DFT results

crystal	symmetry	case	functional	remark	result
low quartz (silica)	-	nearest-neighbor Cuᵢ–N_O pair, ground-state structure at each charge state q	DD-r2SCAN	the supercell may bias an open shell's anisotropy; not checked against measurements	formation energy shift per percent of tensile biaxial (001) strain, q = +1, at EF = EV -78 meV/%; strain derivative of the defect formation energy for uniaxial stress along [100] (tensile strain positive), charge state +1, EF at the VBM, minimum over defect orientations -44 meV/%; max. dE_f/dε over orientations (uniaxial stress ∥ [100], tensile ε > 0, q = +1, EF = E_VBM) -20 meV/%
Si(001)-(2×1) with no spectator adsorbates around the reaction site	-	reaction SH* → S* + H* (decomposition of an adsorbed fragment; the group's H moves to a surface Si atom that is two bonds from its site, and its S atom bonds to a surface Si atom that is two bonds from its site) at the two atoms of one dimer (Si-SH and Si-H), 2.36 nm² surface cell	HSE06-D3(BJ)//r2SCAN+rVV10	not checked against measurements; its electronic state is in doubt	reaction energy, E(products) − E(reactants) -0.26 eV; ΔEr (product at best site found) -0.47 eV
GaN (wurtzite), Gd content 4.17% of cation sites	-	0 GPa, one Ga₄₆Gd₂N₄₈ quasirandom supercell, spatially uniform +P to −P switching through P6_3/mmc	DFT (LDA)	not checked against measurements	ΔEsw (switching barrier) 451.7 meV per formula unit; energy of the switched state referenced to the as-built state, dopants staying on the same sites 0.0 meV per formula unit
Sb_Al in Al₃Ta(110) (Al termination, depth 1.1 Å)	-	Sb moves off-site on relaxation	rev-vdW-DF2	-	perpendicular height of antimony measured from the outermost atoms of the clean surface 0.80 angstrom; off-site relaxation distance of antimony 1.85 angstrom; distance from the antimony atom to its nearest aluminum neighbor 2.76 angstrom; distance from the antimony atom to its nearest tantalum neighbor 3.31 angstrom; partial charge on Sb from Bader analysis -1.13 e; max. host atom displacement 0.11 angstrom
cubic diamond (carbon)	-	point defect Sb_C, ground-state structure at each charge state q	DFT-HSE06	it may have changed its form	Fermi level above EV at which the stable charge state changes between +1 and 0, for the lowest-energy defect orientation at +1% strain under uniaxial stress along [110] 4.915 eV
glassy InGaZnO₄	-	In atom (bonded to 6 O; 3.03 Å from the defect) at interstitial H (charge -1; as a hydroxyl; nearest metals Ga at 2.6 Å, Zn at 2.6 Å, Zn at 2.7 Å, In at 3.0 Å and Ga at 3.2 Å)	HSE06 on r2SCAN geometries	such values missed their lab check, which had only other elements; a learned potential made the glass; it may ionize in a larger cell; metals trap two of the electrons, and in HSE06 such forms are almost never as stable as charge +1; includes a lasting rearrangement of the glass; the sign means little, as η is near 1	QCC C_Q for In-115 -190 MHz
SiHCl3 adsorbed on Ni/Si-terminated NiSi(111)	-	-	rev-vdW-DF2	-	largest Cl-Si bond length inside the adsorbate 2.05 angstrom; silicon–hydrogen bond length in the adsorbate 1.48 angstrom
Ti2AlN	P63/mmc	Mo migration by the interstitial mechanism	RPBE on r2SCAN geometries	not checked against measurements	migration barrier within the (001) plane 0.37 eV; dissolution energy of Mo at the rate-limiting saddle point (reference: bulk molybdenum) 3.58 eV